ThTe<sub>2</sub>I<sub>2</sub> (space group #12), ultrathin sheet, 1 monolayer
functional: r2SCAN+D3(BJ)
mean NN distance: 2.999 Å
vertical height h between the lowest and highest atoms: 4.948 Å
a: 7.767 Å
b lattice parameter: 14.33 Å

Sr<sub>2</sub>MgB<sub>2</sub>S<sub>6</sub>(100) surface (space group #12), 9.7 Å thick
functional: DFT (PBEsol)
mean NN distance: 2.090 Å
vertical distance between the film's topmost and bottommost nuclei: 9.367 Å
minimum distance between any two atoms: 1.762 Å

YInN<sub>2</sub>(110) surface (space group #123), 7.1 Å thick
functional: DFT (PBEsol)
mean NN distance: 2.319 Å
vertical distance between the film's topmost and bottommost nuclei: 4.754 Å
minimum distance between any two atoms: 2.281 Å

W<sub>2</sub>MoGe<sub>3</sub>Si<sub>3</sub>(010) surface (space group #8), 7.0 Å thick
functional: DFT (PBE)
mean NN distance: 2.563 Å
vertical distance between the film's topmost and bottommost nuclei: 5.198 Å
minimum distance between any two atoms: 2.501 Å